DFT results

crystal & case & theory & remark & result \\
\hline
unsupported 5-cation-layer slab model of the (01$\bar{1}$2) surface of α-Al$_{2}$O$_{3}$ (corundum, R$\bar{3}$c) & bare slab, Miller indices for a 4.8 × 4.8 × 13.0 Å cell & r2SCAN+rVV10 & not checked against measurements & mid-film cation–anion polar displacement (in-plane magnitude) 0.018 Å; size of the out-of-plane polar shift between the cation and anion sublattices in the middle of the film 0.018 Å \\
the reaction Ti(N(CH3)2)3(Cp)* → Ti(N(CH3)2)2(Cp)* + N(CH3)2* on N/Ti-terminated TiN(100) & - & rev-vdW-DF2 & this method missed its lab check & activation energy from the adsorbed reactant 1.01 eV; E$_{a}$,app (from the gas-phase reactant) 0.13 eV \\